{"formula": "monoclinic O₉W₂Y₂", "sg": "P2₁/c", "xc": "r²SCAN", "electron m* at 6° relative to the a–b plane normal [m_0]": 2.1, "m_e* (6° from [100]) [m_0]": 3.3, "electron effective mass along b [m_0]": 15}
{"formula": "Li2AgHgF8", "sg": "P-1", "xc": "r²SCAN", "m_e* at 2° from [11̄0] [m_0]": 5.4, "electron m* at 13° relative to the a–b plane normal [m_0]": 27}
{"formula": "trigonal Cl₆KScV", "sg": "P3̄1c", "xc": "r²SCAN+U+rVV10", "in-plane (ab) electron effective mass [m_0]": 22}
{"formula": "monoclinic Cl₂MnN₂", "sg": "C2/m", "xc": "r²SCAN+rVV10", "electron effective mass along a [m_0]": 2.4, "electron effective mass along b [m_0]": 35}
{"formula": "tetragonal Cl₂Fe₂O₄Sr₃", "sg": "I4/mmm", "xc": "r²SCAN+U", "in-plane (ab) electron effective mass [m_0]": 2.2, "c-axis electron effective mass [m_0]": 28}
{"formula": "triclinic C₇H₈AgN₃O₄", "sg": "P1̄", "xc": "r²SCAN+rVV10", "m_e* at 10° from [101̄] [m_0]": 1.9, "m_e* at 15° from [111] [m_0]": 9.3, "effective electron mass at 21° to the b* axis [m_0]": 27}
{"formula": "zavaritskite (bismuth oxyfluoride)", "xc": "r²SCAN", "in-plane (ab) electron effective mass [m_0]": 0.36, "c-axis electron effective mass [m_0]": 1.1}
{"formula": "hexagonal FeLa₃NiS₇", "sg": "P6₃", "xc": "r²SCAN", "in-plane (ab) electron effective mass [m_0]": 27, "c-axis electron effective mass [m_0]": 6.5}
{"formula": "CH5N7O3", "sg": "C2/c", "xc": "r²SCAN+rVV10", "electron effective mass along b [m_0]": 2.9, "electron effective mass at 9° from the normal to the bc plane [m_0]": 16, "effective mass of electrons at an angle of 9° to the crystallographic c axis [m_0]": 25}
{"formula": "Tl2PbCrCl6", "sg": "P-1", "xc": "r²SCAN+U+rVV10", "electron effective mass along a [m_0]": 2.5, "conduction-band effective mass at 6° to the b direction [m_0]": 12}
{"formula": "triclinic C₁₈H₂₄CuN₆O₆", "sg": "P1̄", "xc": "r²SCAN+rVV10", "m_e* at 5° from [011̄] [m_0]": 16, "m_e* at 6° from [011] [m_0]": 35}
{"formula": "LiNd3SiS7", "sg": "P63", "xc": "r²SCAN", "in-plane (ab) electron effective mass [m_0]": 1.1, "c-axis electron effective mass [m_0]": 0.57}
{"formula": "triclinic C₁₆H₃₂In₂N₄", "sg": "P1̄", "xc": "r²SCAN+rVV10", "m_e* (22° from [100]) [m_0]": 3.7, "effective electron mass at 19° to the b* axis [m_0]": 4.7, "electron m* at 12° relative to the a–b plane normal [m_0]": 16}
{"formula": "C7H4FO5PZn2", "sg": "P21/c", "xc": "r²SCAN+rVV10", "electron effective mass along a [m_0]": 4.5, "electron effective mass along b [m_0]": 21}
{"formula": "monoclinic As₂BaO₆", "sg": "C2/c", "xc": "r²SCAN", "electron effective mass along b [m_0]": 0.47, "effective mass of electrons at an angle of 3° to the crystallographic c axis [m_0]": 0.48, "electron effective mass at 3° from the normal to the bc plane [m_0]": 0.70}
{"formula": "C10H15N3OS", "sg": "P-1", "xc": "r²SCAN+rVV10", "m_e* at 4° from [101] [m_0]": 2.8, "m_e* at 21° from [101̄] [m_0]": 7.6, "effective electron mass at 4° to the b* axis [m_0]": 31}
{"formula": "trigonal F₆RhZn", "sg": "P3̄1c", "xc": "r²SCAN", "in-plane (ab) electron effective mass [m_0]": 23}
{"formula": "monoclinic AgBi₅Nb₄O₁₈", "sg": "Cm", "xc": "r²SCAN", "m_e* at 21° from [101̄] [m_0]": 0.82, "m_e* at 21° from [101] [m_0]": 1.5}
{"formula": "rhombohedral tribarium diantimonide", "sg": "R3̄c", "xc": "r²SCAN+rVV10", "in-plane (ab) electron effective mass [m_0]": 0.34, "c-axis electron effective mass [m_0]": 0.21}
{"formula": "Li2YNpS4", "sg": "P2/m", "xc": "r²SCAN", "electron effective mass along b [m_0]": 0.51, "effective mass of electrons at an angle of 19° to the crystallographic c axis [m_0]": 0.56, "electron effective mass at 19° from the normal to the bc plane [m_0]": 0.64}
{"formula": "triclinic Bi₂Mo₂O₁₃Te₂", "sg": "P1̄", "xc": "r²SCAN", "m_e* at 4° from [11̄1] [m_0]": 4.3, "m_e* at 11° from [11̄1̄] [m_0]": 7.3, "m_e* at 13° from [110] [m_0]": 11}
{"formula": "triclinic H₂O₁₂S₃Th", "sg": "P1̄", "xc": "r²SCAN", "m_e* at 28° from [111̄] [m_0]": 46}
{"formula": "rhombohedral MnO₃Zr", "sg": "R3c", "xc": "r²SCAN+U", "in-plane (ab) electron effective mass [m_0]": 3.3, "c-axis electron effective mass [m_0]": 5.0}
{"formula": "RaHgO2", "sg": "R-3m", "xc": "r²SCAN+rVV10", "in-plane (ab) electron effective mass [m_0]": 0.62, "c-axis electron effective mass [m_0]": 0.43}
{"formula": "monoclinic Br₄GaRb₂Tl", "sg": "P2/m", "xc": "r²SCAN+rVV10", "electron effective mass along b [m_0]": 0.40, "c-axis electron effective mass [m_0]": 0.41, "effective mass of electrons normal to the (100) plane [m_0]": 0.84}
{"formula": "orthorhombic indium(I) chloride", "sg": "Cmcm", "xc": "r²SCAN+rVV10", "electron effective mass along a [m_0]": 0.34, "c-axis electron effective mass [m_0]": 0.39, "electron effective mass along b [m_0]": 0.41}
{"formula": "C6H6CuIN2O", "sg": "P21/c", "xc": "r²SCAN+rVV10", "electron effective mass along b [m_0]": 19, "m_e* (13° from [100]) [m_0]": 45}
{"formula": "orthorhombic antimony thiophosphate", "sg": "C222₁", "xc": "r²SCAN+rVV10", "electron effective mass along b [m_0]": 0.48, "electron effective mass along a [m_0]": 0.78, "c-axis electron effective mass [m_0]": 0.99}
{"formula": "PrIn2Cl5", "sg": "Pnma", "xc": "r²SCAN+rVV10", "electron effective mass along b [m_0]": 0.70, "electron effective mass along a [m_0]": 0.80, "c-axis electron effective mass [m_0]": 1.5}
{"formula": "trigonal ClPbSTl", "sg": "P3m1", "xc": "r²SCAN+rVV10", "in-plane (ab) electron effective mass [m_0]": 0.36, "c-axis electron effective mass [m_0]": 0.26}
{"formula": "rhombohedral CrGa₃Mg₂S₈", "sg": "R3̄m", "xc": "r²SCAN", "in-plane (ab) electron effective mass [m_0]": 0.43, "c-axis electron effective mass [m_0]": 0.38}
{"formula": "rhombohedral Ce₃Cs₃Se₈Th", "sg": "R3̄m", "xc": "r²SCAN+rVV10", "in-plane (ab) electron effective mass [m_0]": 7.7, "c-axis electron effective mass [m_0]": 13}